| Compound | System | Theory | Remark | Shortest distance from the molecule's Hf to an inhibitor's H [Å] | Height of the precursor's Hf above the undisturbed layer's top heavy atom [Å] | Net Bader charge of the adsorbed molecule [e] |
|---|---|---|---|---|---|---|
| amorphous InGaZnO4 with 6.9 OH per nm² | tetrakis(dimethylamido)hafnium adsorbed on a full inhibitor layer of butanethiol (bound by BuSH + OH* → C4H9S* + H2O; 5.2 per nm²), 1.16 nm² cell | r2SCAN+rVV10 | one patch of a glass that a learned potential made; the slab has a lower form | 3.23 | 2.1 | 0.02 |